Computed values

Within DFT (PBEsol), neutral antisite copper on the tin sublattice (site 2 of 5) in BiSn₅Cu₅Au (P1, #1) (supercell of 24 atoms) is found to have a DOS within ~0.4 eV of EF of 0.362 states/eV per atom. A neutral selenium monovacancy in Y₆Te₃Se₂ (C2/m, #12) (supercell of 33 atoms) was studied in HSE06 hybrid DFT, where its DOS within ~0.4 eV of EF equals 0.527 states/eV per atom. Within r2SCAN+D3(BJ)-ATM, a neutral native nitrogen interstitial in Ta₅HfN₆ (P3̄m1, #164) (supercell of 48 atoms) is found to have a DOS within ~0.4 eV of EF of 0.282 states/eV per atom. Within r2SCAN meta-GGA, gold at the tungsten position in β-WP₂ (1 in every 12 substituted) is found to have a DOS within ~0.4 eV of EF of 0.210 states/eV per atom. A neutral Nb vacancy (next to 8 Nb) in Nb5W (Cmmm) (24-atom cell) was studied in r2SCAN+SOC, where its DOS within ~0.4 eV of EF equals 1.137 states/eV per atom. Al₅NbTi₄ (Cm, #8) was studied in HISS, where its DOS within ~0.4 eV of EF equals 0.482 states/eV per atom. Within SOGGA, CsCu4Se3 (P4/mmm) is found to have a DOS within ~0.4 eV of EF of 0.477 states/eV per atom. Within OFR2, B2 RuAl (Pm-3m) is found to have a DOS within ~0.4 eV of EF of 0.761 states/eV per atom. Within r2SCAN meta-GGA, TiAuZnGa (Pmmm) is found to have a DOS within ~0.4 eV of EF of 0.549 states/eV per atom. Within DFT (PBEsol), gold at the gallium position in GaV₂C (P6₃/mmc, #194) (1 in every 8 substituted) is found to have a DOS within ~0.4 eV of EF of 0.570 states/eV per atom. Within DFT-LDA, a neutral N interstitial in AgIn2 (Fm-3m) (24-atom cell) is found to have a DOS within ~0.4 eV of EF of 0.376 states/eV per atom. A neutral germanium monovacancy (site 1 of 4) in Sn₅Ge₇ (P2, #3) (supercell of 24 atoms) was studied in MS0, where its DOS within ~0.4 eV of EF equals 0.262 states/eV per atom. Within BEEF-vdW, lanthanum at the yttrium position in Ga₃Cu₄PtY₂ (P4̄m2, #115) (1 in every 8 substituted) is found to have a DOS within ~0.4 eV of EF of 0.538 states/eV per atom. Within rMS-RPBEl, sodium at the titanium position in B2 RuTi (Pm3̄m, #221) (12.5% Na substitution) is found to have a DOS within ~0.4 eV of EF of 0.468 states/eV per atom. Within r2SCAN+SOC, a neutral germanium monovacancy (4-fold site) in InPd₄La₂Ge₃ (P4̄m2, #115) (supercell of 30 atoms) is found to have a DOS within ~0.4 eV of EF of 0.625 states/eV per atom. Within DFT (PBEsol), V₃TiN₄ (Pm3̄m, #221) is found to have a DOS within ~0.4 eV of EF of 0.742 states/eV per atom and a highest zone-center phonon frequency of the computed cell of 597.9 cm^-1. Within HISS, gold at the palladium position in Ag₃PdHf₂ (P4mm, #99) (1 in every 4 substituted) is found to have a DOS within ~0.4 eV of EF of 0.264 states/eV per atom. Within DFT (PBEsol), neutral antisite silicon on the ruthenium sublattice (14-fold site) in Ru₅WSi₄ (P4/mmm, #123) (supercell of 40 atoms) is found to have a DOS within ~0.4 eV of EF of 0.330 states/eV per atom. TiZr₄N₅ (R3̄m, #166) was studied in revTPSS, where its DOS within ~0.4 eV of EF equals 0.353 states/eV per atom. Within r2SCAN+SOC, cadmium at the iridium position in pyrite-type IrO₂ (12.5% Cd substitution) is found to have a DOS within ~0.4 eV of EF of 0.551 states/eV per atom. Li substituting for Zn in Mg2Zn3Al (R-3m) (1 in 12) was studied in r2SCAN meta-GGA, where its DOS within ~0.4 eV of EF equals 0.295 states/eV per atom. Within r2SCAN-L, indium at the zinc position in Zn₃Co₂Sc₃ (P31m, #157) (1 in every 9 substituted) is found to have a DOS within ~0.4 eV of EF of 0.809 states/eV per atom. Within HISS, a neutral zinc monovacancy in Zn₄Cu₃Ag (P4/mmm, #123) (supercell of 32 atoms) is found to have a DOS within ~0.4 eV of EF of 0.206 states/eV per atom. Within DFT (PBEsol), W substituting for Nb (site 1 of 2) in Nb4ZnAlC2 (P-6m2) (1 in 16) is found to have a DOS within ~0.4 eV of EF of 0.442 states/eV per atom. Within r2SCAN+SOC, Zr substituting for Pt in orthorhombic PtSi (Pnma) (12.5% Zr) is found to have a DOS within ~0.4 eV of EF of 0.358 states/eV per atom. In₄AuAg (I422, #97) was studied in HSE06 hybrid DFT (remark: doubtful), where its DOS within ~0.4 eV of EF equals 0.300 states/eV per atom. Within r2SCAN meta-GGA, a neutral oxygen interstitial defect in Rh₃ZrGe₂ (P6₃/mmc, #194) (supercell of 36 atoms) is found to have a DOS within ~0.4 eV of EF of 0.329 states/eV per atom. Within r2SCAN meta-GGA, cobalt at the titanium position (site 5 of 6) in Magnéli phase Ti₅O₉ (1 in every 10 substituted) is found to have a DOS within ~0.4 eV of EF of 0.352 states/eV per atom, a degree of spin polarisation around EF of 22.13 %, a cell spin magnetic moment of 4.809 μ_B and a maximum site-projected spin moment of 2.582 μ_B. Within DFT-LDA, sulfur at the tellurium position in Sb₃Te₂Se₂ (C2/m, #12) (25% S substitution) is found to have a DOS within ~0.4 eV of EF of 0.390 states/eV per atom. Within DFT (PBEsol), manganese at the scandium position in Zn₄NiSc (Pmma, #51) (1 in every 4 substituted) is found to have a DOS within ~0.4 eV of EF of 0.480 states/eV per atom, a degree of spin polarisation around EF of -6.71 %, a cell spin magnetic moment of 3.514 μ_B and a maximum site-projected spin moment of 3.610 μ_B. A neutral copper monovacancy (next to 4 Cu and 6 Sn) in Sn₄Cu₅Au (P1, #1) (supercell of 30 atoms) was studied in r2SCAN meta-GGA, where its DOS within ~0.4 eV of EF equals 0.316 states/eV per atom. A neutral barium monovacancy (14-fold site) in Cu₃Ba₃Si₂ (R3̄m, #166) (supercell of 32 atoms) was studied in TASK, where its DOS within ~0.4 eV of EF equals 0.291 states/eV per atom.